Calculated properties

BaPbZr2O6 in Pmm2 by GW (G0W0 from PBE) => calculated minimum direct band gap 4.827 eV
hexagonal Al2SeS in P-6m2, No. 187, ε_biax = -3.6% in the (0001) plane, all other strains zero by r2SCAN+D3(BJ) => calculated minimum direct band gap 2.725 eV
orthorhombic InSc6N7 in Immm, No. 71, ε_[010] = -3%, uniaxial by PBE => calculated minimum direct band gap 0.330 eV
hexagonal LaH2F in P6/mmm, No. 191 by HSE06@PBE => calculated minimum direct band gap 3.304 eV